Simulation summary

## ThCaIBr5 (space group P1, no. 1)
HSE06+D3(BJ) results
calculated energy gap: 4.2 eV